Task: estimate the r2SCAN+U result for Mg₂Nb₂MoO₈ (No. 15).
Answer: energy above hull (E_hull) 86 meV per atom and calculated density 5.13 g/cm3

Task: estimate the r2SCAN meta-GGA result for MgRhPdSn (No. 216).
Answer: imaginary part of the interband dielectric function at 3 eV 8.6 and imaginary part of the interband dielectric function at 5 eV 6.2

Q: What does r2SCAN meta-GGA give for ZrRuRhGa (No. 216)?
A: The average volume of zirconium atoms by Bader partitioning is 12.0 Å³, the average volume of ruthenium atoms by Bader partitioning is 18.3 Å³, the average volume of rhodium atoms by Bader partitioning is 18.2 Å³ and the average volume of gallium atoms by Bader partitioning is 12.9 Å³.

Task: estimate the r2SCAN meta-GGA result for ScWC₂ (No. 194).
Answer: Sc 3d PDOS per atom integrated over occupied states 1.9, W 5d PDOS per atom integrated over occupied states 4.6, C 2p PDOS per atom integrated over occupied states 3.3 and occupied C 2p band center relative to the Fermi level -3.36 eV

Q: What does r2SCAN meta-GGA give for V₂MoAl (No. 123)?
A: The V 3d PDOS per atom integrated over occupied states is 3.9, the occupied V 3d band center relative to the Fermi level is -1.90 eV, the Mo 4d PDOS per atom integrated over occupied states is 5.4, the occupied Mo 4d band center relative to the Fermi level is -2.54 eV, the Al 3p PDOS per atom integrated over occupied states is 2.5 and the occupied Al 3p band center relative to the Fermi level is -3.12 eV.

Task: estimate the r2SCAN+rVV10 result for RePCl₉ (No. 2).
Answer: average on-site plus induced spin moment μ_s per Re 3 μ_B

Q: What does r2SCAN meta-GGA give for Zr6As2S (C2/m)?
A: The average volume of zirconium atoms by Bader partitioning is 18.5 Å³, the average volume of arsenic atoms by Bader partitioning is 24.8 Å³ and the average volume of sulfur atoms by Bader partitioning is 20.3 Å³.

Task: estimate the r2SCAN+U result for delafossite silver chromium dioxide (No. 166).
Answer: maximum sphere-projected spin moment 2.47 μ_B